Calculated properties

- CoNi3S4 in #215: PET-OMat-S (machine-learned potential) isotropic Poisson ratio (VRH) 0.304, longitudinal wave velocity of the polycrystalline aggregate 3.887 km/s, isotropic aggregate VS 2.061 km/s, θD from elastic constants 267.6 K
- PdGa in #221: rev-vdW-DF2 isotropic Poisson ratio (VRH) 0.416, longitudinal wave velocity of the polycrystalline aggregate 4.205 km/s, isotropic aggregate VS 1.591 km/s, θD from elastic constants 217.9 K
- LaRuAl3 in #221: PBEsol isotropic Poisson ratio (VRH) 0.254, longitudinal wave velocity of the polycrystalline aggregate 5.759 km/s, isotropic aggregate VS 3.308 km/s, θD from elastic constants 399.3 K
- NiGe2 in #225: SevenNet-0 (machine-learned potential) isotropic Poisson ratio (VRH) 0.419, longitudinal wave velocity of the polycrystalline aggregate 4.160 km/s, isotropic aggregate VS 1.556 km/s, θD from elastic constants 209.4 K